Computed values

According to r2SCAN+rVV10, Cr2MnAs2 (P42/nmc) has a largest local moment of 3.76 μB, a spontaneous magnetization of 0.00 T, an absolute DOS spin polarization at E_F of 0.00 % and an energetic preference for ferromagnetism over the lowest-lying alternative ordering of -297.6 meV per magnetic atom.

At the r2SCAN meta-GGA level, the trigonal NbCrAs2 (01-12) surface (No. 164) shows a work function of 4.57 eV.

At the r2SCAN meta-GGA level, monoclinic La2PtO5 (No. 12) shows a computed band gap of 2.35 eV.

At the r2SCAN+rVV10 level, hexagonal Y3RuSb4 (No. 194) shows a net magnetization of 0.00 μB/atom.